Simulation summary

* PdS₂Cl₂ (C2/m, monoclinic): r2SCAN+D3(BJ) lattice constant a 13.34 Å, lattice constant b 3.610 Å, lattice constant c 4.344 Å, density 3.877 g/cm³, mean distance to the nearest neighbour 2.203 Å, mean distance from Pd to its 6 nearest neighbours 2.384 Å
* YZnSbS (R-3m, rhombohedral): HSE06+D3(BJ) computed smallest direct gap 0.892 eV, hole mass (harmonic mean over directions) 0.271 m_e, shear modulus (Hill average) 23.97 GPa, Young's modulus (Hill average) 64.56 GPa, elastic constant C11 110.2 GPa, elastic constant C12 61.80 GPa